Simulation summary

When GaVC2 [Cm, no. 8] (+1.5% (001) biaxial strain) is calculated with DFT (PBEsol), the hole effective mass mh* harmonically averaged over directions is 1.555 m₀, the strain energy is 4.342 meV/atom and the average in-plane normal stress (+ tensile, − compressive) is 3.906 GPa.
We ran DFT (PBEsol) on Ba2SeS [P4/mmm] and found that its lattice parameter a is 4.569 Å, its c-axis lattice parameter is 6.462 Å, its density is 4.748 g cm⁻³, its mean nearest-neighbour (NN) spacing is 3.231 Å, its shortest S nearest-neighbour distance is 3.231 Å and its maximum distance from S to its first-shell neighbors is 3.231 Å.
When ordered Ge0.75Si0.25 [R3m, no. 160] (-2.25% (0001) biaxial strain) is calculated with DFT (LDA), the frequency of the lowest Γ-point optical mode (negative values denote imaginary frequencies) is 65.72 cm^-1.
We ran PET-OMat-S (machine-learned potential) on CoCu2Sn [P-6m2, no. 187] (remark: not the ground state) and found that its enthalpy of formation is 0.4 eV per atom.
When ordered Ta0.75Nb0.25C [Pmm2, no. 25] (under uniaxial strain of +1.5% in the [001] direction) is calculated with DFT (PBE), the density of states N(E) averaged over approximately EF ± 0.2 eV is 0.857 states/eV per atom, the strain energy is 3.466 meV/atom and the σ_uniaxial (tensile > 0) is 6.414 GPa.
We ran WC on GaSbP2 [P-4m2] (at 1.5 GPa) and found that its N(EF) is 0.484 states/eV per atom and its Fermi-surface average of vF is 5.617 10⁵ m/s.
When BiGaSeTe2 [R3m, no. 160] is calculated with PET-OMat-S+D3(BJ) (machine-learned potential), the average volume per atom is 28 Å³ per atom.
We ran DFT (PBEsol) on GeSi2 [Imm2, no. 44] (pressurized to 0.5 GPa) (remark: without LO-TO splitting) and found that its highest Γ-point phonon frequency is 482 cm^-1.